First-principles data

Crystal & Symmetry & System & Method & Remark & ¹⁷O isotropic hyperfine coupling constant [MHz] & ¹⁷O anisotropic hfi parameter (A∥ − a)/2 [MHz] & Oxygen-17 quadrupole coupling constant (QCC) [MHz] & Electric field gradient asymmetry parameter & Voronoi atomic spin population ρ [electrons] & Site-projected net spin of s character (PAW sphere) [electrons] \\
\hline
alpha-Al2O3 & R-3c & C on Al's site next to Zr on Al's site, charge +1, spin 1/2, about C3 symmetry, nucleus: O with 4 Al at 1.84 to 2.00 Å, 3.86 Å from the atom with the most spin, mean of 3 alike & HSE06 & this charge is never the stable one & -6.23 & -0.79 & 2.64 & 0.56 & 0.005 & 0.001 \\